DFT results

- glassy ZnO-Ga₂O₃-Al₂O₃ (molar ratio 70.1:18.8:11): r2SCAN+rVV10 (remark: a learned potential made the glass) harmonic lattice specific heat CV at 500 K 0.619 J/(g K), harmonic lattice specific heat CV at 600 K 0.640 J/(g K)
- amorphous Fe50Ni25P25: r²SCAN (remark: a learned potential made the glass) harmonic lattice specific heat CV at 100 K 0.253 J/(g K), harmonic lattice specific heat CV at 150 K 0.346 J/(g K), harmonic lattice specific heat CV at 200 K 0.398 J/(g K), harmonic lattice specific heat CV at 250 K 0.428 J/(g K), harmonic lattice specific heat CV at 300 K 0.446 J/(g K), harmonic lattice specific heat CV at 400 K 0.467 J/(g K)
- amorphous Ti55Ta30Cu15: r²SCAN (remark: a learned potential made the glass; some cells are partly ordered) harmonic lattice specific heat CV at 500 K 0.271 J/(g K), harmonic lattice specific heat CV at 600 K 0.273 J/(g K)
- glassy S₈₅Ge₁₀Si₅: r2SCAN+rVV10 (remark: a learned potential made the glass) harmonic lattice specific heat CV at 100 K 0.343 J/(g K), harmonic lattice specific heat CV at 150 K 0.449 J/(g K), harmonic lattice specific heat CV at 200 K 0.521 J/(g K), harmonic lattice specific heat CV at 250 K 0.568 J/(g K), harmonic lattice specific heat CV at 300 K 0.600 J/(g K), harmonic lattice specific heat CV at 400 K 0.637 J/(g K)
- glassy B₀.₆₈N₀.₀₅H₀.₂₇ (density 1.881 g/cm³): r2SCAN+rVV10 (remark: a learned potential made the glass; the alloy has partly unmixed) harmonic lattice specific heat CV at 100 K 0.189 J/(g K), harmonic lattice specific heat CV at 150 K 0.418 J/(g K), harmonic lattice specific heat CV at 200 K 0.690 J/(g K), harmonic lattice specific heat CV at 250 K 0.966 J/(g K), harmonic lattice specific heat CV at 300 K 1.22 J/(g K), harmonic lattice specific heat CV at 400 K 1.63 J/(g K)
- glassy ZnO-In₂O₃-WO₃ (molar ratio 55.9:24.2:19.9): r2SCAN+rVV10 (remark: a learned potential made the glass) harmonic lattice specific heat CV at 100 K 0.183 J/(g K), harmonic lattice specific heat CV at 150 K 0.258 J/(g K), harmonic lattice specific heat CV at 200 K 0.314 J/(g K), harmonic lattice specific heat CV at 250 K 0.354 J/(g K), harmonic lattice specific heat CV at 300 K 0.384 J/(g K), harmonic lattice specific heat CV at 400 K 0.422 J/(g K)
- glassy ZrO₂-Y₂O₃ (molar ratio 78:22): r2SCAN+rVV10 (remark: a learned potential made the glass) harmonic lattice specific heat CV at 500 K 0.532 J/(g K), harmonic lattice specific heat CV at 600 K 0.548 J/(g K)
- glassy Zr₀.₅₃Hf₀.₃₂Si₀.₁₅O₁.₀₄N₀.₆₄: r2SCAN+rVV10 (remark: a learned potential made the glass) harmonic lattice specific heat CV at 500 K 0.433 J/(g K), harmonic lattice specific heat CV at 600 K 0.450 J/(g K)
- glassy Si₀.₁₇C₀.₄₅N₀.₂₃H₀.₁₅ (density 3.127 g/cm³): r2SCAN+rVV10 (remark: a learned potential made the glass; the glass is under strong stress; the alloy has partly unmixed) harmonic lattice specific heat CV at 100 K 0.117 J/(g K), harmonic lattice specific heat CV at 150 K 0.255 J/(g K), harmonic lattice specific heat CV at 200 K 0.402 J/(g K), harmonic lattice specific heat CV at 250 K 0.550 J/(g K), harmonic lattice specific heat CV at 300 K 0.691 J/(g K), harmonic lattice specific heat CV at 400 K 0.934 J/(g K)
- melt-quenched amorphous Fe₇₃B₁₆Ta₁₁: r²SCAN (remark: a learned potential made the glass) harmonic lattice specific heat CV at 500 K 0.376 J/(g K), harmonic lattice specific heat CV at 600 K 0.381 J/(g K)
- glassy Al₀.₅₁Si₀.₄₉O₀.₉₃N₀.₅₄: r2SCAN+rVV10 (remark: a learned potential made the glass) harmonic lattice specific heat CV at 500 K 0.987 J/(g K), harmonic lattice specific heat CV at 600 K 1.05 J/(g K)
- amorphous Ti82Ba18 oxide: r2SCAN+rVV10 (remark: a learned potential made the glass) harmonic lattice specific heat CV at 500 K 0.669 J/(g K), harmonic lattice specific heat CV at 600 K 0.693 J/(g K)
- amorphous Sn80In12Si8 oxide: r2SCAN+rVV10 (remark: a learned potential made the glass) harmonic lattice specific heat CV at 100 K 0.159 J/(g K), harmonic lattice specific heat CV at 150 K 0.238 J/(g K), harmonic lattice specific heat CV at 200 K 0.301 J/(g K), harmonic lattice specific heat CV at 250 K 0.348 J/(g K), harmonic lattice specific heat CV at 300 K 0.384 J/(g K), harmonic lattice specific heat CV at 400 K 0.430 J/(g K)
- glassy In₂O₃-SnO₂-GeO₂-ZnO (molar ratio 25:36.2:23.8:15): r2SCAN+rVV10 (remark: a learned potential made the glass) harmonic lattice specific heat CV at 100 K 0.175 J/(g K), harmonic lattice specific heat CV at 150 K 0.254 J/(g K), harmonic lattice specific heat CV at 200 K 0.316 J/(g K), harmonic lattice specific heat CV at 250 K 0.362 J/(g K), harmonic lattice specific heat CV at 300 K 0.395 J/(g K), harmonic lattice specific heat CV at 400 K 0.439 J/(g K)
- amorphous Mg45Ca36Zr19: r²SCAN (remark: a learned potential made the glass; the alloy has partly unmixed) harmonic lattice specific heat CV at 100 K 0.409 J/(g K), harmonic lattice specific heat CV at 150 K 0.492 J/(g K), harmonic lattice specific heat CV at 200 K 0.529 J/(g K), harmonic lattice specific heat CV at 250 K 0.547 J/(g K), harmonic lattice specific heat CV at 300 K 0.558 J/(g K), harmonic lattice specific heat CV at 400 K 0.569 J/(g K)
- glassy Al₂O₃-HfO₂ (molar ratio 72.4:27.6): r2SCAN+rVV10 (remark: a learned potential made the glass) harmonic lattice specific heat CV at 500 K 0.711 J/(g K), harmonic lattice specific heat CV at 600 K 0.746 J/(g K)